DFT results

With r²SCAN, we obtain for BaSr4O5 [I4/m] a density of 5.24 g/cm³, an energy above competing phases of 20 meV/atom and a cohesive energy of 5.25 eV/atom.
With r²SCAN, we obtain for Ta₃Ni₄Sn₄ [#121] a density of 10.00 g/cm³, an energy above competing phases of 59 meV/atom, a cohesive energy of 5.23 eV/atom and a states at Fermi level of 0.59 per eV per atom.
With r²SCAN, we obtain for Li₂AcRh₃ [#191] a density of 8.94 g/cm³, a cohesive energy of 4.16 eV/atom and a states at Fermi level of 0.85 per eV per atom.
With r²SCAN, we obtain for R-Nb₂O₅ a density of 4.50 g/cm³, an energy above competing phases of 8 meV/atom and a cohesive energy of 6.75 eV/atom. In experiments on Nb2O5 (phase not stated), the density is 4.47 g/cm³ (theoretical (fully dense)) and the cohesive energy is 6.85 eV per atom (atomization enthalpy at 298 K, from measured heats, thermochemical cycle).
With GGA-PBE, we obtain for L12 NbRu3 [Pm-3m] a density of 11.14 g/cm³, an energy above competing phases of -38 meV/atom, a cohesive energy of 6.95 eV/atom and a states at Fermi level of 1.11 per eV per atom.
Calculations on Pb7BeI16 [Cm] (no spin) with rev-vdW-DF2 yield a density of 5.77 g/cm³.
Calculations on orthorhombic CaZrO₃ [#62] with r²SCAN yield a density of 4.62 g/cm³, an energy above competing phases of -20 meV/atom and a cohesive energy of 6.85 eV/atom. In experiments on it, the density is 4.621 g/cm³ (perovskite type, X-ray cell volume).
Calculations on IrGaGe₃ [#152] with r²SCAN yield a density of 9.13 g/cm³, a cohesive energy of 4.49 eV/atom and a states at Fermi level of 0.327 per eV per atom.